Calculated properties

Crystal, Case, Functional, Remark, Activation energy from the adsorbed state [eV], Apparent activation energy relative to the separated reactants [eV]
"AlN(0001) fully covered by NH2 and NH3 in a 3:1 ratio, one per top Al site", "reaction AcOH → C2H3O2* + H* (AcOH = acetic acid), 1.00 nm² cell", r2SCAN+rVV10, this method missed its lab check on barriers; the polar slab has an unscreened field, 0.00, -0.63